Computed values

[DFT (PBEsol)] Cu₇Pd₃ [P1̄], Ni-on-Pd substitution (NiPd) (next to 12 Cu), 1 in every 9 substituted: substitution energy = 0.55 eV
[r2SCAN+rVV10] Pt₆VTi [P4/mmm], Au-on-Pt substitution (Au_Pt) (next to 8 Pt and 4 V), 1 in every 24 substituted (remark: doubtful: it includes the strain energy of another functional's geometry): substitution energy = 0.79 eV
[optB88-vdW] TlAuS₂ [P4/mbm], Si-on-Tl substitution (SiTl), 1 in every 8 substituted (remark: doubtful: it includes the strain energy of another functional's geometry): substitution energy = 2.68 eV
[r2SCAN+D3(BJ)] Sn₃HfS₄Se₄ [P1], Te-on-S substitution (TeS) (site 1 of 3), 1 in every 12 substituted: substitution energy = 1.08 eV
[r2SCAN-L] CuSc₃Mg₃Ge₂ [P31m], Pb-on-Ge substitution (PbGe), 1 in every 6 substituted (remark: doubtful: it includes the strain energy of another functional's geometry): substitution energy = 1.21 eV
[BEEF-vdW] Rh₄YCaGe₄ [Cmmm], Ir-on-Rh substitution (IrRh), 1 in every 12 substituted: substitution energy = 0.31 eV
[DFT (PBEsol)] IrPTe [Pca2₁], Se-on-P substitution (SeP), 1 in every 8 substituted: substitution energy = 1.10 eV
[r2SCAN meta-GGA] ordered Zr₀.₅Ti₀.₅Se₂ [P2/m], C-on-Se substitution (CSe) (next to 1 Ti and 2 Zr), 1 in every 16 substituted (remark: doubtful: it includes the strain energy of another functional's geometry): substitution energy = 4.21 eV
[PET-OMAD-S (machine-learned potential)] AlB2-type ScB₂, Ba-on-Sc substitution (BaSc), 1 in every 8 substituted: substitution energy = 6.93 eV
[r2SCAN meta-GGA] In5AlP6 [C2], Sn substituting for P (site 3 of 3), 1 in 18: substitution energy = 2.26 eV
[r2SCAN+rVV10] AlCoGe [P4/nmm], Sn-on-Ge substitution (SnGe), 1 in every 8 substituted: substitution energy = 0.59 eV
[PET-OMat-S (machine-learned potential)] PtY₂Si₃ [P6/mmm], Ge-on-Si substitution (GeSi), 1 in every 12 substituted: substitution energy = 0.28 eV
[DFT (PBEsol)] cubic La₂O₃, Na-on-La substitution (NaLa) (site 1 of 2), 1 in every 16 substituted: substitution energy = 8.57 eV
[vdW-DF-cx] chalcopyrite CuInS2 [I-42d], Lu substituting for In, 1 in 8 (remark: doubtful: it includes the strain energy of another functional's geometry): substitution energy = -2.72 eV
[r2SCAN+D3(BJ)] AgNCO [P2₁/m], H-on-O substitution (HO), 1 in every 8 substituted: substitution energy = 1.45 eV
[WC] ordered CdSe₀.₂Te₀.₈ [I4̄m2], Bi-on-Te substitution (BiTe) (site 2 of 2), 1 in every 12 substituted (remark: doubtful: it includes the strain energy of another functional's geometry): substitution energy = 1.91 eV
[PET-OMat-S (machine-learned potential)] AlB₂P₂As [C2], Sb-on-P substitution (SbP) (next to 2 Al and 2 B), 1 in every 12 substituted: substitution energy = 1.56 eV
[r2SCAN meta-GGA] Sc₃AsS₂ [P3̄m1], Sb-on-As substitution (SbAs), 1 in every 4 substituted: substitution energy = 1.57 eV
[r2SCAN meta-GGA] AlRu₂Nb [Fm3̄m], Sb-on-Ru substitution (SbRu), 1 in every 16 substituted: substitution energy = 4.66 eV
[DFT-LDA] ordered CoGa₀.₂₅Al₀.₇₅ [Pmmm], Fe-on-Al substitution (FeAl) (site 2 of 2), 1 in every 12 substituted (remark: doubtful: it includes the strain energy of another functional's geometry): substitution energy = 1.64 eV
[r2SCAN meta-GGA] Al₂MgO₄ [I4₁/amd], Au-on-Al substitution (AuAl), 1 in every 8 substituted: substitution energy = 10.04 eV
[PET-OMat-S (machine-learned potential)] FeCoHfSi2 [I-4m2], Ga substituting for Co, 1 in 5: substitution energy = 1.89 eV
[r2SCAN meta-GGA] zinc-blende GaN [F-43m], W substituting for Ga, 1 in 16: substitution energy = 4.40 eV
[HSE06 hybrid DFT] AlHg₂AgSe₄ [I4̄2m], In-on-Hg substitution (InHg), 1 in every 8 substituted (remark: doubtful: it includes the strain energy of another functional's geometry): substitution energy = 0.08 eV
[MACE-MPA-0 (machine-learned potential)] Y₅Ge₃ [P6₃/mcm], Ag-on-Ge substitution (AgGe), 1 in every 12 substituted: substitution energy = 1.95 eV
[BEEF-vdW] ZnBaP₂O₇ [P1̄], Rb-on-Ba substitution (RbBa), 1 in every 4 substituted (remark: doubtful: it includes the strain energy of another functional's geometry): substitution energy = 5.21 eV
[r2SCAN meta-GGA] In₃YMg₂ [C2/m], Sn-on-In substitution (SnIn) (next to 4 In, 4 Mg and 4 Y), 1 in every 18 substituted: substitution energy = -0.12 eV
[rMS-RPBEl] Al₂CuHf [P4/mmm], Zr-on-Hf substitution (ZrHf), 1 in every 8 substituted (remark: doubtful: it includes the strain energy of another functional's geometry): substitution energy = -0.28 eV
[r2SCAN meta-GGA] δ-Ni₂Al₃, Cu-on-Al substitution (CuAl) (6-fold site), 1 in every 18 substituted (remark: doubtful): substitution energy = 1.67 eV
[DFT-LDA] NiSi [Pmmn], Mg-on-Ni substitution (MgNi), 1 in every 16 substituted (remark: doubtful: it includes the strain energy of another functional's geometry): substitution energy = 3.01 eV
[r2SCAN meta-GGA] Pt₂Nb [Immm], Bi-on-Nb substitution (BiNb), 1 in every 9 substituted: substitution energy = 3.38 eV
[DFT (PBEsol)] SnSi₂N₄ [Pm], Sb-on-Si substitution (SbSi) (site 3 of 4), 1 in every 8 substituted: substitution energy = 5.96 eV